DFT (r2SCAN) run on NbLu3O7 (Cmcm, orthorhombic), constrained to the La3NbO7 lattice finished: lowest optical phonon at the zone centre (negative if imaginary) = -127.9 cm⁻¹, mean electronic relative permittivity = 4.545, long-wavelength refractive index (mean over directions) = 2.132
SevenNet-l3i5+D3(BJ) (machine-learned potential) run on Sr2HgO3 (I4/mmm) finished: lowest optical phonon at the zone centre (negative if imaginary) = 71.96 cm⁻¹